Crystal, System, Theory, Remark, Activation barrier (from the adsorbed state) [eV], Transition-state energy (relative to the separated reactants) [eV], Reverse barrier (from the adsorbed products) [eV], "Overall barrier (largest rise from any state to a later one, desorption included) [eV]"
α-cristobalite SiO2(101) with 4.9 single silanols per nm², "reaction O-Ge(OEt)3* + Sb(SiMe3)3 → O-Ge(OEt)2(Sb(SiMe3)2)* + SiMe3(OEt) (ligand swap with a co-reactant; following O-H* + Ge(OEt)4 → O-Ge(OEt)3* + EtOH; the grafted Ge is bonded to one O of the surface), 1.63 nm² cell", r2SCAN+rVV10, not checked against measurements, 1.27, 0.52, 2.43, 1.27
"hydroxylated monoclinic HfO2(-111), with 2.3 terminal OH and 2.3 bridging OH per nm²", "reaction Ni(CO)4 → Ni(CO)3* + CO (neutral ligand's displacement), 1.31 nm² cell", ωB97M-V//r2SCAN+rVV10, not checked against measurements, 1.22, 0.40, 0.83, 1.22